Calculated properties

Ni-Cu-Al compound Ni$_2$Cu$_4$Al$_9$ [P$\bar{3}$m1]
functional: MS-PBEl
N(E) within ~0.4 eV of E$_F$: 0.236 states/eV per atom

In3GaTe2Se2 [R3m], -1.2% biaxial strain in the (0001) plane
functional: HSE06+D3
a: 4.063 Å
c: 52.68 Å
mass density: 5.473 g cm⁻³
mean NN distance: 2.688 Å
shortest Ga–neighbor distance in the first coordination shell: 2.560 Å
longest Ga bond length in the first coordination shell: 2.631 Å

In$_3$Al$_2$BP$_6$ [P3m1], at 1.5 GPa
functional: r²SCAN
volume per atom: 21.2 Å³/atom

infinite-layer LaNiO$_2$
functional: MACE-MPA-0 (machine-learned potential)
elastic stiffness coefficient c$_{44}$: 37.60 GPa
Poisson's ratio from the Hill-averaged bulk and shear moduli: 0.282
polycrystalline longitudinal sound velocity: 4.984 km/s
v$_t$ (polycrystal): 2.745 km/s
Debye temperature Θ$_D$ from the average sound velocity: 384.0 K

Ni-Ti compound NiTi [P31m]
functional: PBEsol+DMFT
largest persistent d-electron local moment in the paramagnet: 0.303 μB
max. d-shell μ$_{inst}$: 1.657 μB
ratio of the quasiparticle effective mass to the band mass: 1.320

Fe-Ni-Sn compound FeNiSn [F$\bar{4}$3m]
functional: LDA
N(E) within ~0.2 eV of E$_F$: 1.777 states/eV per atom
average electron speed at the Fermi level: 1.719 10⁵ m/s
near-E$_F$ spin polarization: -75.79 %
largest atomic spin magnetic moment: 2.754 μB

Np-Ni-In compound Np$_2$Ni$_2$In [P4/mbm]
functional: HSE06
remark: not the ground state
net magnetic moment μ: 1.58 μB/atom

Ne [Im$\bar{3}$m], at 2 GPa
functional: PET-OMat-S+D3(BJ) (machine-learned potential)
volume per atom: 15.1 Å³/atom